Computed values

formula, symmetry, functional, result
calcium indium iridium oxide Ca2InIrO6, "P2_1/c, #14", r2SCAN meta-GGA, elastic constant (C44) 74.1 GPa; elastic constant (C55) 56.1 GPa; elastic constant (C66) 76.1 GPa; elastic constant (C15) -6.7 GPa; elastic constant (C25) 4.1 GPa; elastic constant (C35) 2.9 GPa
yttrium rhodium tin phosphide Y3Rh9Sn3P2, "P-62m, #189", r2SCAN meta-GGA, elastic constant (C11) 260 GPa; elastic constant (C12) 101 GPa; elastic constant (C13) 134 GPa; elastic constant (C33) 260 GPa; elastic constant (C44) 71.5 GPa
La-Mg compound La5Mg, "P-62m, #189", r2SCAN meta-GGA, elastic constant (C11) 40.6 GPa; elastic constant (C12) 15.9 GPa; elastic constant (C13) 16.7 GPa; elastic constant (C33) 53.5 GPa; elastic constant (C44) 11.3 GPa
zirconium niobium carbide ZrNb5C4, "C2/m, #12", r2SCAN meta-GGA, elastic constant (C46) -28.3 GPa
Zr5BN4, I4/m, r2SCAN meta-GGA, elastic constant (C16) 19.9 GPa
zinc vanadium oxide ZnVO3, "P-1, #2", r2SCAN+U, elastic constant (C44) 45.9 GPa; elastic constant (C55) 29.9 GPa; elastic constant (C66) 103 GPa; elastic constant (C14) -8.4 GPa; elastic constant (C15) -54.5 GPa; elastic constant (C16) 1.4 GPa
cobalt rhodium telluride CoRh2Te4, "C2/m, #12", r2SCAN meta-GGA, elastic constant (C46) 4.6 GPa
Sr-Y-Rh compound SrY3Rh8, "R3m, #160", r2SCAN meta-GGA, elastic constant (C11) 239 GPa; elastic constant (C12) 116 GPa; elastic constant (C13) 106 GPa; elastic constant (C33) 247 GPa; elastic constant (C44) 52.6 GPa; elastic constant (C14) -12.7 GPa
Ga2Te3, P21/c, r2SCAN+rVV10, elastic constant (C44) 6.1 GPa; elastic constant (C55) 5.7 GPa; elastic constant (C66) 19.2 GPa; elastic constant (C15) 0.3 GPa; elastic constant (C25) 3.4 GPa; elastic constant (C35) -0.5 GPa
MnIr8, I4/mmm, r2SCAN meta-GGA, elastic constant (C11) 635 GPa; elastic constant (C12) 134 GPa; elastic constant (C13) 223 GPa; elastic constant (C33) 550 GPa; elastic constant (C44) 249 GPa; elastic constant (C66) 163 GPa
Sr3AgGa, Cmcm, r2SCAN+rVV10, elastic constant (C11) 51.3 GPa; elastic constant (C12) 15.8 GPa; elastic constant (C13) 12.2 GPa; elastic constant (C22) 35.8 GPa; elastic constant (C23) 15.4 GPa; elastic constant (C33) 52.3 GPa
ScPSe3S, P-1, r2SCAN+rVV10, elastic constant (C11) 81.0 GPa; elastic constant (C12) 7.2 GPa; elastic constant (C13) 11.5 GPa; elastic constant (C22) 59.3 GPa; elastic constant (C23) 6.8 GPa; elastic constant (C33) 25.0 GPa
K-Hg compound KHg, "P-1, #2", r2SCAN meta-GGA, elastic constant (C45) 0.2 GPa; elastic constant (C46) 0.9 GPa; elastic constant (C56) -1.7 GPa
Zr2CN, "C2/c, #15", r2SCAN meta-GGA, elastic constant (C44) 171 GPa; elastic constant (C55) 170 GPa; elastic constant (C66) 202 GPa; elastic constant (C15) -1.3 GPa; elastic constant (C25) 0.0 GPa; elastic constant (C35) -1.5 GPa
barium neodymium manganese oxide BaNd2Mn2O7, "I4/mmm, #139", r2SCAN+U, elastic constant (C11) 258 GPa; elastic constant (C12) 90.7 GPa; elastic constant (C13) 122 GPa; elastic constant (C33) 241 GPa; elastic constant (C44) 85.8 GPa; elastic constant (C66) 84.6 GPa
La2Rh4ZnSb3, P-4m2, r2SCAN meta-GGA, elastic constant (C11) 179 GPa; elastic constant (C12) 66.9 GPa; elastic constant (C13) 115 GPa; elastic constant (C33) 173 GPa; elastic constant (C44) 43.3 GPa; elastic constant (C66) 14.7 GPa